Calculations on ScHfBi in P4/nmm, tetragonal with HSE06 yield an electronic DOS in a window of about ±0.2 eV centered on the Fermi energy of 0.570 states/eV per atom.
Calculations on Hf5MoIr4 in P4/mmm, tetragonal with HSE06 yield an electronic DOS in a window of about ±0.2 eV centered on the Fermi energy of 0.455 states/eV per atom.
With PBEsol, we obtain for Au4InSn2Sb in I4/mmm, tetragonal an electronic DOS in a window of about ±0.2 eV centered on the Fermi energy of 0.420 states/eV per atom, an elastic tensor component C11 of 167.6 GPa, an elastic tensor component C12 of 49.41 GPa, an elastic tensor component C13 of 45.91 GPa, an elastic tensor component C33 of 175.9 GPa and an elastic tensor component C44 of -2.15 GPa.
Calculations on V5Mo3 in P4/mmm, tetragonal (uniaxial [001] strain of +2.4%) with r2SCAN yield an electronic DOS in a window of about ±0.2 eV centered on the Fermi energy of 1.065 states/eV per atom, an E(ε) − E(0) of 5.647 meV/atom and a uniaxial tensile stress (negative in compression) of 5.518 GPa.
Calculations on CoTi2Se4 in C2/m, monoclinic with optB88-vdW yield an electronic DOS in a window of about ±0.2 eV centered on the Fermi energy of 0.601 states/eV per atom, a DOS spin polarization near EF of -16.28 % and a largest on-site spin moment of 0.440 Bohr magnetons.
With r²SCAN+rVV10, we obtain for TiNi6Pb in P4/mmm (on the lattice of TiNi6Ge) an electronic DOS in a window of about ±0.2 eV centered on the Fermi energy of 0.366 states/eV per atom.
With WC, we obtain for WNi3 in P4/mmm, tetragonal an electronic DOS in a window of about ±0.2 eV centered on the Fermi energy of 1.396 states/eV per atom and a ⟨vF⟩ of 2.426 10⁵ m/s.
With GAM, we obtain for Mg2NiGaO6 in R3, rhombohedral an electronic DOS in a window of about ±0.2 eV centered on the Fermi energy of 0.546 states/eV per atom, a DOS spin polarization near EF of -87.13 % and a largest on-site spin moment of 0.200 Bohr magnetons.
Calculations on MnFe4Pt3 in Pmm2 (on the lattice of MnFe4Ni3) with HSE06 (remark: doubtful: it relaxed to a cell whose proportions differ from the given one's by over 8%) yield an electronic DOS in a window of about ±0.2 eV centered on the Fermi energy of 0.217 states/eV per atom, a DOS spin polarization near EF of -9.63 % and a largest on-site spin moment of 3.878 Bohr magnetons.
With PBEsol, we obtain for Ba2Zn3 in R-3m, rhombohedral an electronic DOS in a window of about ±0.2 eV centered on the Fermi energy of 1.098 states/eV per atom.
Calculations on CeLi2Zn3 in P6/mmm, hexagonal with PBEsol (remark: doubtful) yield an electronic DOS in a window of about ±0.2 eV centered on the Fermi energy of 1.607 states/eV per atom.
Calculations on Au5Al in P4/mmm, tetragonal with HISS yield an electronic DOS in a window of about ±0.2 eV centered on the Fermi energy of 0.223 states/eV per atom.
With r2SCAN, we obtain for ordered Nb0.3Ta0.7 in C2/m, monoclinic an electronic DOS in a window of about ±0.2 eV centered on the Fermi energy of 1.346 states/eV per atom.
Calculations on Lu6PdIn2 in P-62m, hexagonal with LDA (VWN) yield an electronic DOS in a window of about ±0.2 eV centered on the Fermi energy of 1.317 states/eV per atom.
With r2SCAN, we obtain for MnAl2Ge in P6_3/mmc, hexagonal an electronic DOS in a window of about ±0.2 eV centered on the Fermi energy of 0.455 states/eV per atom.
With r2SCAN, we obtain for SrCaIrPtSn4 in Amm2, orthorhombic an electronic DOS in a window of about ±0.2 eV centered on the Fermi energy of 0.372 states/eV per atom.
With r2SCAN, we obtain for Hf6Al2O in P-3m1, trigonal an electronic DOS in a window of about ±0.2 eV centered on the Fermi energy of 0.784 states/eV per atom.
With SCAN+rVV10, we obtain for Au2HgSnS2Te2 in Fmm2, orthorhombic an electronic DOS in a window of about ±0.2 eV centered on the Fermi energy of 0.144 states/eV per atom.
With rVV10, we obtain for ZrSnSSe3 in Cm, monoclinic ((100) plane strained biaxially by +1.6%) an electronic DOS in a window of about ±0.2 eV centered on the Fermi energy of 0.284 states/eV per atom, an E(ε) − E(0) of 3.686 meV/atom and a direction-averaged in-plane stress σip (positive for tension) of 1.402 GPa.
Calculations on Hg2ZnSb2 in P3m1, trigonal ((0001) plane strained biaxially by -1%) with LDA yield an electronic DOS in a window of about ±0.2 eV centered on the Fermi energy of 0.446 states/eV per atom.
With HSE06, we obtain for V2Ir in Fd-3m, cubic an electronic DOS in a window of about ±0.2 eV centered on the Fermi energy of 0.378 states/eV per atom.
With PBEsol, we obtain for Ag6CdIn in P4/mmm an electronic DOS in a window of about ±0.2 eV centered on the Fermi energy of 0.293 states/eV per atom.
With PBEsol, we obtain for RuMo4Ni in P3m1, trigonal an electronic DOS in a window of about ±0.2 eV centered on the Fermi energy of 0.961 states/eV per atom.
With M06-SX, we obtain for HfRu5Al4 in P4/mmm (at 5 GPa) an electronic DOS in a window of about ±0.2 eV centered on the Fermi energy of 0.321 states/eV per atom.